{"compound": "cubic rubidium telluride (110)/cubic barium stannate (100) heterojunction, coincidence cell 2", "method": "r2SCAN+rVV10 with HSE06 band edges", "valence offset (film less substrate) [eV]": 1.80, "conduction offset (film less substrate) [eV]": 1.74}
{"compound": "orthorhombic AlInN2(010) [wurtzite (10-10)] grown on PbFCl-type calcium hydride bromide (001), coincidence cell 2", "method": "r2SCAN+rVV10", "work of separation [J/m²]": 0.307, "shortest distance across [Å]": 3.06, "interface dipole [eV]": 0.401}
{"compound": "P63/mmc Co(10-11) on Pnma YAlO3(110)", "method": "r2SCAN+rVV10 with HSE06 band edges", "remark": "this method failed a lab check: a barrier's change between two metals on one substrate", "electron barrier [eV]": 3.16, "hole barrier [eV]": 4.20}
{"compound": "silicon carbide (110) [F-43m] grown on orthorhombic MgTe2O5(001)", "method": "r2SCAN+rVV10", "work of separation [J/m²]": 1.30, "shortest distance across [Å]": 1.62, "interface dipole [eV]": 0.854}
{"compound": "tetragonal barium ditelluride (100) grown on orthorhombic BaAu2P4(111)", "method": "r2SCAN+rVV10", "work of separation [J/m²]": 1.00, "shortest distance across [Å]": 2.56}
{"compound": "P-3m1 Ta2C(0001) on P-3m1 La2O3(0001)", "method": "r2SCAN+rVV10", "remark": "this method failed a lab check: work of separation", "work of separation [J/m²]": 1.88}
{"compound": "P21/c MoO2(10-1) on Fm-3m ZrO2(110), fit 3", "method": "r2SCAN+rVV10", "shortest distance across [Å]": 1.83, "interface dipole [eV]": 2.65}
{"compound": "hexagonal titanium(10-10) grown on cubic hafnium nitride (100)", "method": "r2SCAN+rVV10", "work of separation [J/m²]": 3.58, "shortest distance across [Å]": 2.18, "contact potential [eV]": 1.81}
{"compound": "iridium(001) bonded to cadmium fluoride (110)", "method": "r2SCAN+rVV10 with HSE06 band edges", "electron barrier [eV]": 1.05}
{"compound": "tetragonal manganese(II) fluoride (100) grown on rhombohedral alumina(01-12)", "method": "r2SCAN+rVV10", "work of separation [J/m²]": 1.84, "shortest distance across [Å]": 1.75, "interface dipole [eV]": 0.869}
{"compound": "P21/c Ba3P14(10-1) on Pmn21 Cu2CdSiS4(110), fit 2", "method": "r2SCAN+rVV10", "work of separation [J/m²]": 0.389, "shortest distance across [Å]": 2.31, "interface dipole [eV]": -1.07}
{"compound": "monoclinic hafnium tritelluride (001) grown on monoclinic arsenic telluride (201)", "method": "r2SCAN+rVV10", "shortest distance across [Å]": 3.50, "interface dipole [eV]": 0.201}
{"compound": "CsCl-type TbZn(110) grown on trirutile magnesium bismuthate (110)", "method": "r2SCAN+rVV10", "shortest distance across [Å]": 1.96, "interface dipole [eV]": -2.93}
{"compound": "lead iodide/bismuth oxybromide bilayer", "method": "r2SCAN+rVV10", "binding energy [meV/Å²]": 9.21, "spacing [Å]": 3.60, "interface dipole [eV]": 0.00164}
{"compound": "perovskite calcium stannate (010)/tetragonal Sr2ZnN2(001) heterojunction", "method": "r2SCAN+rVV10 with HSE06 band edges", "valence offset (film less substrate) [eV]": -1.85, "conduction offset (film less substrate) [eV]": 0.735}
{"compound": "Pnma TiSi(001) on P42/mnm TiO2(110)", "method": "r2SCAN+rVV10", "shortest distance across [Å]": 1.87, "interface dipole [eV]": -1.12}
{"compound": "interface of β-Al0.25In0.25Ga1.5O3 with β-Ga2O3 on β-Al0.25In0.25Ga1.5O3(010)", "method": "a dielectric-dependent hybrid+SOC", "electron barrier from the first layer into the second [eV]": -0.0241, "computed first layer's gap [eV]": 4.94, "computed second layer's gap [eV]": 4.92}
{"compound": "1L tin monoxide supported on zirconium silicon telluride", "method": "r2SCAN+rVV10 with HSE06 band edges", "remark": "this method failed a lab check: a barrier's change between two contacts, against spectra", "electron barrier [eV]": 2.05, "hole barrier [eV]": 1.93}
{"compound": "CuAu(101) bonded to Al-ended lithium aluminate (101)", "method": "r2SCAN+rVV10", "spacing [Å]": 1.79}
{"compound": "tetragonal Rh4Co4Si", "space_group": "I4/mmm, No. 139", "method": "r2SCAN", "density [g/cm³]": 9.90, "energy above competing phases [meV/atom]": 79, "cohesive energy [eV/atom]": 5.20, "states at Fermi level [per eV per atom]": 0.84}
{"compound": "R-3m CdCN2(11-20) on R-3m BaGeF6(11-20)", "method": "r2SCAN+rVV10 with HSE06 band edges", "valence offset (film less substrate) [eV]": 4.80, "conduction offset (film less substrate) [eV]": -0.161}
{"compound": "P42/mmc PtS(100) on Fd-3m Ge(111)", "method": "r2SCAN+rVV10", "work of separation [J/m²]": 1.73, "shortest distance across [Å]": 2.43, "interface dipole [eV]": -0.138}
{"compound": "triclinic Te3SeO8(001)/trigonal hafnium disulfide (0001) heterojunction", "method": "r2SCAN+rVV10 with HSE06 band edges", "valence offset (film less substrate) [eV]": -0.0160, "conduction offset (film less substrate) [eV]": 2.05}
{"compound": "In0.5625Ga0.4375P/InP on In0.5625Ga0.4375P(110)", "method": "HSE06+SOC", "electron barrier from the first layer into the second [eV]": -0.199, "hole barrier from the first layer into the second [eV]": -0.227, "computed first layer's gap [eV]": 1.82, "computed second layer's gap [eV]": 1.39}
{"compound": "cubic Sc3InN(100) grown on orthorhombic Ba2ZnAs2(110), coincidence cell 2", "method": "r2SCAN+rVV10", "remark": "this method failed a lab check: work of separation", "work of separation [J/m²]": 1.50}
{"compound": "L12 NbRh3(110) grown on monoclinic copper germanium sulfide (010)", "method": "r2SCAN+rVV10", "shortest distance across [Å]": 2.35, "interface dipole [eV]": -0.911}
{"compound": "P-3m1 Li2CeN2(0001) on R-3m GeSb2Te4(0001)", "method": "r2SCAN+rVV10 with HSE06 band edges", "valence offset (film less substrate) [eV]": -0.223, "conduction offset (film less substrate) [eV]": 2.23}
{"compound": "PtSeS/ZrSeS bilayer", "method": "r2SCAN+rVV10", "binding energy [meV/Å²]": 14.1, "spacing [Å]": 3.27, "interface dipole [eV]": 0.0143}
{"compound": "rhombohedral AlSiP", "space_group": "R3m, No. 160", "method": "r2SCAN", "density [g/cm³]": 2.32, "energy above competing phases [meV/atom]": 61, "cohesive energy [eV/atom]": 4.32}
{"compound": "cubic barium telluride (100) grown on silica(001) [P41212], coincidence cell 2", "method": "r2SCAN+rVV10", "shortest distance across [Å]": 2.27}
{"compound": "bcc tantalum(110) deposited on monoclinic ScAl3N4(010) [wurtzite (11-20)]", "method": "r2SCAN+rVV10 with HSE06 band edges", "remark": "this method failed a lab check: a barrier's change between two metals on one substrate", "electron barrier [eV]": 1.86, "hole barrier [eV]": 3.18}
{"compound": "α-Ge3N4(10-10) grown on tetragonal silver gallium sulfide (101)", "method": "r2SCAN+rVV10", "work of separation [J/m²]": 1.17, "shortest distance across [Å]": 2.08, "interface dipole [eV]": -0.323}